Computed values

Compound & Symmetry & Case & Theory & Result \\
\hline
ordered In0.8Al0.2Sb & Imm2 & sheared by +3.38% between the [100] and [001] axes & PBEsol & average nearest-neighbor distance 2.752 angstrom; minimum distance from Al to its nearest neighbors 2.674 angstrom; longest Al bond length in the first coordination shell 2.730 angstrom \\
Tl4V2O7 & P-3m1 & under uniaxial strain of +2% in the [1-100] direction, other dimensions fixed & PBE & average nearest-neighbor distance 2.020 angstrom; minimum distance from V to its nearest neighbors 1.705 angstrom; longest V bond length in the first coordination shell 1.814 angstrom \\
In2NSb & Cm & under uniaxial strain of -3.6% in the [100] direction, other dimensions fixed & PBEsol & average nearest-neighbor distance 2.306 angstrom; minimum distance from N to its nearest neighbors 2.137 angstrom; longest N bond length in the first coordination shell 2.235 angstrom \\
Ti3Ni3GeSi2 & P-62m & constrained to the Ti3Pt3GeSi2 lattice & PBEsol & average nearest-neighbor distance 2.509 angstrom; average distance from the Ni site to its 12 nearest neighbors 2.777 angstrom \\
NbTaN2 & P-6m2 & on the lattice of HfTaN2 & LDA & average nearest-neighbor distance 2.205 angstrom; average distance from the Nb site to its 6 nearest neighbors 2.213 angstrom \\
B2 TiRu & Pm-3m & +2.4% uniaxial strain along [110], other dimensions held & PBE & average nearest-neighbor distance 2.667 angstrom; minimum distance from Ru to its nearest neighbors 2.667 angstrom; longest Ru bond length in the first coordination shell 2.710 angstrom \\
CaF2 & Pmc21 & sheared by +1.12% between the [100] and [010] axes & PBE & average nearest-neighbor distance 2.284 angstrom; minimum distance from Ca to its nearest neighbors 2.220 angstrom; longest Ca bond length in the first coordination shell 2.443 angstrom \\
chalcopyrite AgAlSe2 & I-42d & constrained to the AgGaSe2 lattice & PBE & average nearest-neighbor distance 2.502 angstrom; average distance from the Al site to its 4 nearest neighbors 2.438 angstrom \\
Hf4SSeTe6 & - & freestanding sheet, constrained to the Mo4SSeTe6 lattice & PBE+D3(BJ) & average nearest-neighbor distance 2.691 angstrom; distance between the outermost atomic planes 11.05 angstrom; average distance from the Hf site to its 8 nearest neighbors 2.924 angstrom \\
Cd2Zn4S3Te3 & Cm & (001) biaxial strain, ε∥ = +3%, ε⊥ = 0 & r2SCAN & average nearest-neighbor distance 2.501 angstrom; minimum distance from Te to its nearest neighbors 2.640 angstrom; longest Te bond length in the first coordination shell 2.866 angstrom \\
MgRhGe3 & I4mm & constrained to the LaRhGe3 lattice & PBEsol & average nearest-neighbor distance 2.549 angstrom; average distance from the Mg site to its 17 nearest neighbors 3.357 angstrom \\
Co5Cu & P-6m2 & (0001) biaxial strain, ε∥ = +3%, ε⊥ = 0 & PBE & average nearest-neighbor distance 2.485 angstrom; minimum distance from Co to its nearest neighbors 2.458 angstrom; longest Co bond length in the first coordination shell 2.609 angstrom \\
LiCuBr2 & - & freestanding sheet, uniaxial strain of +0.5% in the sheet plane, transverse to the shortest primitive vector & PBE & average nearest-neighbor distance 2.522 angstrom; distance between the outermost atomic planes 2.785 angstrom; minimum distance from Cu to its nearest neighbors 2.522 angstrom; longest Cu bond length in the first coordination shell 2.524 angstrom; transverse in-plane strain ε_trans -0.019 % \\
Cd2AsCl & R3m & (0001) biaxial strain, ε∥ = +2.4%, ε⊥ = 0 & PBEsol & average nearest-neighbor distance 2.622 angstrom; minimum distance from As to its nearest neighbors 2.532 angstrom; longest As bond length in the first coordination shell 2.610 angstrom \\
ZnSiSe3 & - & freestanding sheet & PBEsol & average nearest-neighbor distance 2.452 angstrom; distance between the outermost atomic planes 6.144 angstrom; a-axis length 3.588 angstrom; Se-site bond distance averaged over the first neighbor shell 2.595 angstrom \\
Nb2Zr2N3 & I4/mmm & under uniaxial strain of +3.6% in the [110] direction, other dimensions fixed & PBE & average nearest-neighbor distance 2.183 angstrom; minimum distance from Zr to its nearest neighbors 2.171 angstrom; longest Zr bond length in the first coordination shell 2.309 angstrom \\
V2SbTe2 & P63/mmc & constrained to the Ni2SbTe2 lattice & rev-vdW-DF2 & average nearest-neighbor distance 2.635 angstrom; average distance from the V site to its 7 nearest neighbors 2.638 angstrom \\
K4AsF & R-3m & constrained to the Rb4AsF lattice & PBEsol & average nearest-neighbor distance 2.858 angstrom; K-site bond distance averaged over the first neighbor shell 3.419 angstrom \\
PdPtSe2 & C2/m & constrained to the PdPtTe2 lattice & PBE+D3(BJ) & average nearest-neighbor distance 2.505 angstrom; average distance from the Se site to its 3 nearest neighbors 2.518 angstrom \\
Cs4As3Cl3 & Cm & on the lattice of Cs4P3Cl3 & PBEsol & average nearest-neighbor distance 3.020 angstrom; As-site bond distance averaged over the first neighbor shell 2.290 angstrom \\
ordered GaSe0.875S0.125 & P3m1 & (0001) biaxial strain, ε∥ = -3.6%, ε⊥ = 0 & PBE+D3(BJ) & average nearest-neighbor distance 2.418 angstrom; minimum distance from Ga to its nearest neighbors 2.347 angstrom; longest Ga bond length in the first coordination shell 2.432 angstrom \\
Pb2Si6C7Ge & P3m1 & on the lattice of Sn2Si6C7Ge & PBEsol & average nearest-neighbor distance 1.935 angstrom; Pb-site bond distance averaged over the first neighbor shell 2.140 angstrom \\
PbCdS2 & P3m1 & on the lattice of PbCdSe2 & PBE & average nearest-neighbor distance 2.725 angstrom; S-site bond distance averaged over the first neighbor shell 2.744 angstrom \\
TaWC2 & R-3m & under uniaxial strain of +3.6% in the [0001] direction, other dimensions fixed & PBE & average nearest-neighbor distance 2.235 angstrom; minimum distance from Ta to its nearest neighbors 2.252 angstrom; longest Ta bond length in the first coordination shell 2.252 angstrom \\